Calculated properties

Within r²SCAN+rVV10, a (11-26)-oriented surface of magnesium telluride [R-3m] (remark: perhaps lowered by a distortion) is found to have an E_surf of 0.07 J/m².
Ni2 O4 Pt1 [Cmmm] was studied in HSE06, where its volume per atom equals 10.9 Å³/atom.
Zr2WO7 [P21] was studied in r²SCAN+rVV10, where its volume per atom equals 12.0 Å³/atom.
Within r²SCAN, B5 Ba1 N1 O7 [P2_1] is found to have a calculated band-gap energy of 7.53 eV.
Within vdW-DF3-opt2, Cr1 Nb2 S6 Ta9 [Pma2] is found to have a calculated density of 11.17 g cm⁻³, an energy above the lowest-energy combination of other phases of 85 meV atom⁻¹ and a density of states at the Fermi energy of 0.64 per eV per atom.
Within r²SCAN+U+rVV10, GeW2O7 [P21/c] is found to have a formation enthalpy of -2.03 eV atom⁻¹.
NiTeO3 [Pnma] was studied in r²SCAN+U, where its first-step weight loss due to O2 release equals 13.7 %.
Al3 C6 Mn4 Mo2 Ti3 [Cmcm] was studied in r²SCAN, where its largest local moment equals 2.14 μ_B, its magnetization equals 0.00 T, its unsigned degree of spin polarisation at EF equals 0.00 % and its lowest energy among non-FM spin configurations, referenced to FM equals -79 meV per magnetic atom.